Computed values

## NbPt3S3Se5 [P3m1]
HSE06+D3(BJ) results
density of states within about 0.4 eV of the Fermi level: 0.208 states/eV per atom

## cubic NpS [Fm-3m], biaxially strained by +1.6% in the (001) plane
HSE06 hybrid DFT results
theoretical band gap: 0.00 eV

## tetragonal BrCs2N3 [P4/mbm]
r2SCAN meta-GGA results
volume: 27.8 Å³/atom

## tetragonal NbO4Y [I4_1/a], under 2 GPa pressure
HSE06 hybrid DFT results
theoretical smallest direct gap: 5.758 eV
observed: NbO4Y (C2/c) at ambient pressure: band gap = 4.1 eV

## tetragonal HfO10V2W [P4]
r2SCANh results
remark: doubtful: the cell's symmetry or starting geometry may have kept it from a lower structure
onset of strong absorption (10 per μm): 4.081 eV

## rhombohedral MgO8S2Sr [R-3]
DFT (PBEsol) results
bulk modulus: 61 GPa

## rhombohedral Bi2CdS4 [R-3m], uniaxial [1-100] strain of +0.75%
PBEsol+D3(BJ) results
volume: 22.8 Å³/atom

## tetragonal Ag2Si2U [I4/mmm]
HISS results
net magnetic moment: 0.00 μB/atom

## orthorhombic CW3 [Pnma]
HISS results
theoretical band gap: 0.00 eV

## rhombohedral CoSi2Ti2V [R3m]
vdW-DF-cx results
density of states within about 0.2 eV of the Fermi level: 0.594 states/eV per atom
spin polarisation near the Fermi level: -4.04 %
largest spin moment on one atom: 1.172 μB

## LiO2I [Cmcm]
DFT-LDA results
remark: doubtful: it relaxed to a cell whose proportions differ from the given one's by over 8%
volume: 14.5 Å³/atom

## rhombohedral CsLaS2 [R-3m], biaxially strained by +0.8% in the (11-20) plane
PET-OMat-S (machine-learned potential) results
volume: 33.5 Å³/atom